Simulation summary

harmonic transition-state theory on optB88-vdW//rev-vdW-DF2 gives loss of one F atom from adsorbed NbF2 to the surface, forming NbF* and F*, on Si-terminated NbSi2(10-12) (remark: the same calculation in rev-vdW-DF2 missed its lab check on barriers; the saddle has no imaginary mode on a rigid slab) a log10 of the reverse rate constant in s⁻¹ at 300 °C, per site at unit coverages of 5.8.
harmonic transition-state theory on rev-vdW-DF2 predicts that the reaction AlH(CH3)2* → Al(CH3)2* + H* on Al-terminated θ-CuAl2(001) precovered with 2.2 acac per nm² (1.83 nm² cell, acac: acetylacetonate) (remark: this method missed its lab check on clean surfaces' barriers; the surface itself rearranges; the layer has a lower arrangement that the search missed; counts from the reactant's rearranged layer) has a log10 of the reverse rate constant in s⁻¹ at 300 °C, per site at unit coverages of 10.2.